| crystal | space group | system | theory | remark | result | measured |
|---|---|---|---|---|---|---|
| PrCoC2 | Cc | - | r2SCAN | - | density 7.06 g/cm³; energy above competing phases -73 meV/atom; states at Fermi level 0.18 per eV per atom | - |
| InAl$_4$Sb$_5$ | No. 44 | - | r2SCAN | - | shear modulus 30 GPa; Young's modulus 76 GPa | - |
| TiAs2 | Pnnm | - | r2SCAN | - | energy of formation -0.7 eV/atom | - |
| (101) La$_4$Ni$_2$Ru surface | No. 122 | ISPIN = 1 | r2SCAN | - | surface energy 0.7 J/m2 | - |
| MgHgSeS | No. 160 | Na replacing Mg (NaMg) | the study of a defect (r²SCAN+rVV10, against HSE06's band edges) | - | defect's formation energy in mid-gap, under the growth that favours it -0.19 eV | - |
| Ba$_3$W$_2$O$_9$ | No. 167 | - | r²SCAN (on a learned potential's structures, which DFT didn't relax again where its forces were small, with any size correction from that potential's own relaxations) | - | migration barrier for interstitial Cu along the easiest path 0.737 eV | - |
| CuHg$_2$GaS$_4$ | No. 31 | - | r2SCAN | - | density 6.24 g/cm³; energy above competing phases 28 meV/atom; cohesive energy 2.87 eV/atom | - |
| Lu4Al2O9 | P21/c | - | r2SCAN | - | volume 13 Å³/atom | - |
| Sc5Sb2 | Cmcm | - | r²SCAN+rVV10 | - | density 4.79 g/cm³; energy above competing phases 22 meV/atom; cohesive energy 4.57 eV/atom; states at Fermi level 0.89 per eV per atom | - |
| (101) GaAl$_{31}$Sb$_{16}$P$_{16}$ surface | No. 5 | - | r2SCAN | - | surface energy 0.8 J/m2 | - |
| (0001) HoNbB$_4$ surface | No. 191 | - | r2SCAN | on (0001), with the saddle 0.40 eV below the gas | barrier to splitting gaseous NH3 in r2SCAN 0.00 eV | - |
| La3BeInS7 | P63 | - | r2SCAN | - | energy of formation -1.9 eV/atom | - |
| Hf$_4$GaN$_2$ | No. 63 | - | r2SCAN | - | shear modulus 103 GPa; Young's modulus 263 GPa | - |
| (010) ScMg$_5$Ga$_2$ surface | No. 71 | - | r²SCAN+rVV10 | - | surface energy 0.8 J/m2 | - |
| MnIrAl$_2$ | No. 123 | - | r2SCAN | - | computed band gap 0.0 eV | - |
| infinite-layer CaCuO$_2$ | - | - | r²SCANh | - | computed band gap 1.6 eV | band gap 1.5 eV |
| L21 Co$_2$HfAl | - | - | r2SCAN | - | density 9.80 g/cm³; energy above competing phases -79 meV/atom; cohesive energy 5.41 eV/atom; states at Fermi level 0.23 per eV per atom | - |
| stannite Ag$_2$CdGeSe$_4$ | - | - | HSE06+D3 | - | computed least direct gap 0.96 eV; computed band gap with spin-orbit coupling 0.87 eV; density 5.86 g/cm³; energy above competing phases 20 meV/atom | - |
| La$_5$C$_2$I$_9$ | No. 2 | - | r²SCAN+rVV10 | - | shear modulus 13 GPa; Young's modulus 32 GPa | - |
| CdInPSe | No. 160 | - | r2SCAN | - | density 5.15 g/cm³; energy above competing phases 19 meV/atom; cohesive energy 2.90 eV/atom | - |
| Li$_3$CuO$_3$ | No. 136 | - | r2SCAN | - | energy of formation -1.6 eV/atom | - |
| TiSnO$_4$ | No. 113 | neutral Sn-site vacancy (VSn) | r2SCAN | - | change of the net moment by a vacancy 0.00 μB | - |
| tantalum trisulfide | No. 12 | - | r²SCAN+rVV10 | - | exfoliation energy without the dispersion term 3.9 meV/Å² | - |
| Pr3RuSi3 | C2/m | - | r2SCAN | - | energy of formation -0.8 eV/atom | - |
| Sc2Ti2O7 | Fd-3m | - | r²SCAN+D4 | - | net moment 0.0 μB/atom | - |
| In$_4$SiSb$_2$Te | No. 121 | - | r²SCAN+rVV10 | - | net moment 0.0 μB/atom | - |
| NaNdPt4 | F-43m | - | r²SCAN+rVV10 | 4f levels left out | computed band gap 0.0 eV | - |
| (10$\bar{3}$) Al$_7$ZrTi$_8$N$_{16}$ surface | No. 2 | - | r2SCAN | - | work function 2.6 eV | - |
| Ag$_2$HgGeTe$_2$Se$_2$ | No. 5 | - | the study of doping limits (r²SCAN+rVV10, against HSE06's band edges) | - | n-type doping limit below the conduction-band bottom 0.05 eV; p-type doping limit above the valence-band top 0.17 eV | - |
| pseudobrookite-type Sc$_2$TiO$_5$ | - | - | r2SCAN | - | hole self-trapping energy 0.581 eV; depth of the self-trapped hole's level 1.92 eV | - |
| (0001) KPt$_6$TlB$_2$ surface | No. 191 | - | r²SCAN+rVV10 | - | work function 4.7 eV | - |
| KIn2Sb2 | P63/mmc | - | r²SCAN+rVV10 | - | bulk modulus 29 GPa | - |